r²SCAN+U+rVV10 run on CrF5 in Pbcm finished: mean Bader charge (Cr) = 2.47 e, mean Bader charge (F) = -0.49 e
r2SCAN run on Ni2PdTe4 in Fd-3m finished: electrons per atom (filled shells, Ni 3d) = 8.8, band centre from the Fermi level (filled shells, Ni 3d) = -2.61 eV, electrons per atom (filled shells, Pd 4d) = 9.3, band centre from the Fermi level (filled shells, Pd 4d) = -3.20 eV, electrons per atom (filled shells, Te 5s) = 1.9, band centre from the Fermi level (filled shells, Te 5s) = -12.03 eV
r2SCAN run on Sr2Pd3In in R-3m finished: reflectance (450 nm) = 49 %, reflectance (550 nm) = 54 %, reflectance (633 nm) = 64 %, reflectance (650 nm) = 65 %
r2SCAN run on Ag6Zn3F14 in P3 finished: hole mass (in the ab plane) = 36 m_e, hole mass (along c) = 22 m_e
r2SCAN run on CaPd2Bi2 in P21/m finished: field gradient Vzz (Ca) = 3.39 ×10²¹ V/m², field gradient's asymmetry (Ca) = 0.43, quadrupole coupling size (Ca) = 3.35 MHz, highest NQR line (Ca) = 0.704 MHz
r²SCAN+U run on La4Mo2O11 in P42/n finished: gap slope with pressure = -1.8 meV/GPa, calculated gap slope with log volume = 0.24 eV, calculated least direct gap slope with log volume = 0.31 eV, hydrostatic bulk modulus = 133 GPa
r2SCAN run on B8 AlAs finished: elastic constant (C11) = 160 GPa, elastic constant (C12) = 63.9 GPa, elastic constant (C13) = 51.3 GPa, elastic constant (C33) = 187 GPa, elastic constant (C44) = 30.3 GPa
r²SCAN+U run on MgNi2TeO6 in P21/c finished: bulk modulus = 146 GPa
r²SCAN+rVV10 run on Sr6RhIr in C2/m finished: reflectance (450 nm) = 41 %, reflectance (550 nm) = 50 %, reflectance (633 nm) = 51 %, reflectance (650 nm) = 51 %
r2SCAN run on Sc4Co5Al in P4/mmm finished: electrons per atom (filled shells, Sc 3d) = 2.0, band centre from the Fermi level (filled shells, Sc 3d) = -1.84 eV, electrons per atom (filled shells, Co 3d) = 7.9, band centre from the Fermi level (filled shells, Co 3d) = -1.77 eV, electrons per atom (filled shells, Al 3p) = 2.5, band centre from the Fermi level (filled shells, Al 3p) = -3.52 eV
r2SCAN run on Sc2MnAl3 in R-3m finished: quadrupole coupling size (Mn) = 6.71 MHz, highest NQR line (Mn) = 1.97 MHz, field gradient Vzz (Al) = -1.90 ×10²¹ V/m², field gradient's asymmetry (Al) = 0.05, quadrupole coupling size (Al) = 6.75 MHz, highest NQR line (Al) = 2.02 MHz
r2SCAN run on huntite-type YbAl3(BO3)4 finished: electron density of states mass = 14 m_e, effective density of conduction states at 300 K = 1.4e+21 per cm³, hole mass = 24 m_e, hole density of states mass = 11 m_e, effective density of valence states at 300 K = 9.3e+20 per cm³, distance to the next valence band of its spin = 0.06 eV